Calculations on the reaction MoF6 → MoF5* + F* at a full inhibitor layer of bis(dimethylamino)dimethylsilane (bound by SiMe2(NMe2)2 + H* → SiC4H12N* + C2H7N; 2.1 per nm²) on amorphous SiO2 with 4.1 OH/nm² (slab cell with a surface area of 1.45 nm²) with rev-vdW-DF2//r2SCAN+rVV10 (remark: not checked against measurements; one patch of a glass that a learned potential made; the slab has a lower form) yield a transition-state energy (relative to the separated reactants) of 1.37 eV and an activation barrier (from the adsorbed state) of 1.97 eV.